Simulation summary

Crystal; Symmetry; System; Theory; Remark; Electron band mass [mₑ]; lab value
Ga2YLaO6; P4/mmm, #123; -; RPBE; -; 0.63; -
14H-SiC; P3m1; -2.4% biaxial strain in the (0001) plane; GGA-PBE; -; 0.50; unstrained SiC (phase not stated): electron mass 0.6 m_e (mean value)
Al2GaAs3; Imm2, #44; -2.4% axial strain in the [100] direction; GGA-PBEsol; doubtful; 0.32; -
ordered Ga0.75Al0.25N; Pm, #6; under an applied pressure of 5 GPa; PBEsol+D3; -; 0.22; -
SnTlCsF6; P3m1, #156; -; GGA-PBEsol; doubtful; 1.19; -
Sn2PbBaO6; P42/mcm, #132; -; GGA-PBE; -; 0.49; -
Bi3SbSeTe5; Pm, #6; -; PBE+D3(BJ); doubtful: the gap is so narrow that the bands may be inverted; 0.13; -
SnSiO4; P21; -; r2SCAN meta-GGA; -; 0.59; -
vacancy-ordered double perovskite cesium hexachlorostannate; Fm-3m, #225; -; GLLB-SC; -; 0.73; -
ordered Cd0.75Zn0.25Se; Cm, #8; -2% isotropic strain within the (010) plane; GLLB-SC; -; 0.11; -
Tl2N2O3S3; Pm, #6; -; revPBE; -; 1.12; -
gamma-gallium selenide; R3m, #160; -1.2% isotropic strain within the (0001) plane; DFT-LDA; -; 0.28; unstrained GaSe (hexagonal, P63/mmc): electron mass 1.6 m_e (along c)
TiZrHfSiO8; I-4m2, #119; -1% isotropic strain within the (110) plane; GGA-PBE; -; 1.72; -
LuSiGeNbO8; I-4m2; -; GGA-PBE; -; 2.30; -
ordered In0.375Ga0.625N; P3m1, #156; -; GGA-PBE; doubtful: the gap is so narrow that the bands may be inverted; 0.06; -
Al3InN4; Pm-3m; -; DFT-LDA; -; 0.36; -